Calculations on an ordered monolayer of the amine C8H19N (R-NH2 → RNH2*, R = octyl) on bare θ-TaN(0001), ending in Ta (3.84 molecules per nm², 2 per cell) with rev-vdW-DF2 (remark: this kind of calculation missed its lab check; such changes were mostly too negative) yield a ΔWF upon coating of -2.55 eV.
Calculations on an O atom (neighbours Ga at 1.89 Å (which has 3 O), Ga at 1.89 Å (5 O), Zn at 1.96 Å (4 O); 3.18 Å from the defect) at an O vacancy (charge 0; the missing O was bonded to 2 Ga and 1 Zn; nearest metals Zn at 1.5 Å, Ga at 1.9 Å, Ga at 2.4 Å, Ga at 2.9 Å and Zn at 3.2 Å) in amorphous Ga-Zn mixed oxide with a molar Ga-to-Zn ratio of 1:2 with LAK on r2SCAN geometries (remark: such values missed their lab check; a learned potential made the glass; includes a lasting rearrangement of the glass) yield a ¹⁷O quadrupole coupling C_Q (eQV_zz/h) of 3.43 MHz and an asymmetry parameter η of the electric field gradient tensor of 0.62.
Calculations on a surface O atom (bonded to 2 Hf, and to O of the adsorbate; accepting an H bond from O; 0.2 Å below the adsorbate-free surface's top heavy atom) beside adsorbed atomic O on monoclinic HfO2(001) hydroxylated to 7.6 bridged OH groups/nm² (coverage 0.95 per nm²) with r2SCAN ΔSCF on r2SCAN+rVV10 geometries (remark: its lab check passed, but had no case like this) yield an O 1s core-level binding energy (CLBE, from the surface's pre-adsorption vacuum level, aligned to one measured peak) of 537.32 eV, a XPS chemical shift of O 1s from the substrate component of 2.02 eV, an initial-state contribution to the O 1s core-level shift relative to the substrate peak of 1.60 eV and an O 1s final-state shift vs. the substrate line of 0.42 eV.
Calculations on interstitial Ag in cubic Sc2O3 [Ia-3] (in the lowest form on its migration path) with DFT (PBEsol) (remark: a rival form or path lies close; not checked against measurements) yield a lowest principal value of the force dipole tensor at defect charge q = +1, Fermi level at the top of the valence band (positive when it dilates the crystal) of 13.6 eV, an elastic dipole P_mid (intermediate eigenvalue, positive for outward expansion of the crystal), charge +1, E_F = VBM of 16.9 eV and a highest elastic dipole principal value for the defect with charge +1, Fermi level at the top of the valence band (expansion positive) of 16.9 eV.
With HSE06 band edges on the r2SCAN+rVV10 line-up, we obtain for the short-circuited CoSi2(111)/wz-Zn0.67Mg0.33O(0001)/CoSi2(111) heterostructure with each electrode terminated by its Si plane (8 cation planes thick, ordered alloy with zigzag chains of the rarer cation, fluorite-type CoSi2 strained to fit the film, single domain) (remark: this method missed its lab check; an electrode reconstructed; an interface reacted; a band edge is near the Fermi level in r2SCAN+rVV10, so carriers may spill into the film) an electron barrier height for polarization directed away from the interface of 0.12 eV, an n-type SBH (polarization into the interface) of 0.55 eV, a φ_Bp at the interface where P points from the electrode into the film of 3.32 eV and a p-type Schottky barrier with polarisation pointing towards the interface of 2.89 eV.
Calculations on MoOCl4* → MoCl4* + O* on I-precovered, Si-terminated tetragonal MoSi2(112) (5.6 I/nm²) (1.24 nm² cell) with r2SCAN+rVV10//rev-vdW-DF2 (remark: the same calculation in rev-vdW-DF2 missed its lab check on clean surfaces' barriers; the barrier may be too high, as the path starts above the reactants' lowest state; the surface itself rearranges; the layer rearranges into a higher form than its reference, and a lower one may exist; the search may have missed a lower arrangement of the layer; any barrier to entering the layer is left out) yield an apparent activation energy relative to the gas-phase reactant of -0.11 eV.
Calculations on the reaction 2 NiCp2(g) + 3 Al(CH3)3(g) + 13/2 H2(g) → Ni2Al3(s) + 4 CpH(g) + 9 CH4(g) with RPBE//rev-vdW-DF2 (remark: this method missed its lab check, putting depositions too far uphill) yield a ZPE-uncorrected reaction energy (electronic energies only) of -11.20 eV, a Gibbs reaction energy at 200 °C, all gases at 1 bar each of -10.33 eV, a Gibbs reaction energy at 300 °C, all gases at 1 bar each of -10.37 eV and a Gibbs reaction energy at 400 °C, all gases at 1 bar each of -10.35 eV.
With DD-r2SCAN, we obtain for Ir on Al's site in wurtzite AlN [P63mc] (net spin 2 μB at charge -2 and 1 μB at charge -3, in a metastable form at charge -3) (remark: such values missed their lab check) a relaxation energy in charge state -2, from the equilibrium geometry of charge state -3 of 0.90 eV, a Huang–Rhys factor in charge state -2, starting from the geometry of charge state -3 of 36, a ħΩ (charge -2, -2/-3 configuration coordinate) of 21 meV, a relaxation energy in charge state -3, from the equilibrium geometry of charge state -2 of 0.80 eV, a Huang–Rhys factor in charge state -3, starting from the geometry of charge state -2 of 29 and a ħΩ (charge -3, -2/-3 configuration coordinate) of 22 meV.
Calculations on a gain peak (mostly the N-H stretch of weakly hydrogen-bonded NH2 bonded to Hf and Si) in the infrared difference spectrum (after less before, reacting groups only, field normal to the surface, 20 cm-1 line width) of the step N-H* + Hf(NEtMe)4 → N-Hf(NEtMe)3* + HNEtMe on (101)-oriented alpha-cristobalite SiO2 with 4.9 surface NH2 sites per nm² (1.6 nm² cell) with r2SCAN+rVV10 (remark: such values missed their lab check in r2SCAN+rVV10; one of several forms of this termination; the product may have lower forms) yield a ν̃_harm of 3447 cm⁻¹.
Calculations on the selenium-antimony pair (Se_{Si}–Sb_{Si}) in diamond cubic Si (charge 0, spin 1/2, about C3v symmetry, nucleus: Se with 3 Si at 2.42 Å, part of the defect, 2.42 Å from the atom with the most spin) with hybrid DFT (HSE06) (remark: probably depends on the cell's size; the isotropic part lacks core polarization; in a test radical the isotropic part was over 25% off the all-electron value) yield a selenium-77 hyperfine interaction tensor eigenvalue closest to zero of 789 MHz, a principal Se-77 HFCC of intermediate magnitude of 789 MHz and a largest-magnitude principal value of the ⁷⁷Se hyperfine tensor of 846 MHz.
Calculations on an O atom (bonded to 3 In and 1 Zn; 3.94 Å from the defect) at interstitial H (charge +1; as a hydroxyl; nearest metals Zn at 2.3 Å, Zn at 2.5 Å, Zn at 2.5 Å, Zn at 2.5 Å and In at 2.6 Å) in amorphous In-Zn mixed oxide with a molar In-to-Zn ratio of 1:3 with HSE06 on r2SCAN geometries (remark: such values missed their lab check; a learned potential made the glass) yield a ¹⁷O quadrupole coupling C_Q (eQV_zz/h) of -2.36 MHz.
Calculations on an N dangling bond (backed by two Si) with O in place of the N near the interface of Si3N4 on the polar faces of GaN (2.7 Å into the amorphous Si3N4 from interface 1, the Ga face, (0001), of GaN against Si3N4) with hybrid DFT (HSE06) (remark: one site in one model; shallow levels aren't counted) yield a q (E_VBM ≤ E_F ≤ E_CBM, GaN) of 0.00 e.
Calculations on the etch step (*Ge)SiF3 + HCl(g) → *GeH + SiClF3(g) (HCl breaking the last Si-Ge back bond) on Ge(111), with one H on each top Ge atom (1.25 nm² cell) with r2SCAN+rVV10 (remark: its k-points omit Γ, so the gap may be too wide) yield a lowest unoccupied orbital energy ε_LUMO of the slab relative to E_vac (post-step, any volatile product removed) of -3.20 eV.
With RPBE ΔSCF on r2SCAN+rVV10 geometries, we obtain for a surface Ni atom (bonded to 4 Si, and to 2 C of the adsorbate; 0.1 Å above the adsorbate-free surface's top heavy atom) beside intact adsorbed Ru(EtCp)2 on clean NiSi(010) (Pnma setting, b the shortest axis) (coverage 0.44 per nm²) (remark: its lab check passed, but had no case like this; the thin slab distorts; the surface is metastable, as it has a lower form; partly dissociated, with a bond stretched by over 18%; its calibration, in a metal, may not carry over) a BE(Ni 2p3/2) relative to the Fermi edge with single-line experimental calibration of 852.95 eV.
Calculations on the niobium-chlorine pair (Nb_{Zr}–Cl_{O}) in monoclinic O2Zr (charge -1, spin 1/2, on the O site with 3 Zr at a mean 2.09 Å, about C1 symmetry, nucleus: Nb with 6 O at 2.12 to 2.34 Å and 1 Cl at 2.39 Å, part of the defect and with the most spin) with r2SCAN on HSE06 geometries (remark: transition-metal guests' couplings missed their lab check; the orbital term is left out, and may be large; in a test radical the isotropic part was over 25% off the all-electron value) yield an anisotropic hyperfine constant b of ⁹³Nb (A∥ = a + 2b) of -63.8 MHz.
Calculations on the elementary step SiH4(ad) → SiH3(ad) + H(ad) on acac-modified Ir(211) (ligand density 1.6 nm⁻²) (1.82 nm² cell, acac: acetylacetonate) with optB88-vdW//rev-vdW-DF2 (remark: not checked against measurements; the layer rearranges into a lower form than its reference; it may split as it lands; a bond is so stretched that an adsorbate may be little more than its pieces; the layer rearranges into a higher form than its reference, and a lower one may exist; an adsorbed state may be short-lived; the layer has a lower arrangement that the search missed; the search may have missed a lower arrangement of the layer) yield a surface reaction energy ΔE, each adsorbate in its own cell of -2.42 eV.